Compound & Symmetry & Method & Magnetic moment at the Pu site [μB] & Magnetic moment at the Tc site [μB] & Magnetic moment at the Au site [μB] \\
\hline
Au1 Pu2 Tc1 & P4/mmm, tetragonal & DFT-r2SCAN & 4.97 & -1.29 & 0.07 \\